Simulation summary

When P substituting for Si (site 3 of 8) in SnGeSi4 (space group Cm) (1 in 24) is calculated with PBE, the density of states within about 0.4 eV of the Fermi level is 0.111 states/eV per atom.
When TiHfNbC₃ (space group No. 156) is calculated with PBEsol, the density of states within about 0.4 eV of the Fermi level is 0.259 states/eV per atom.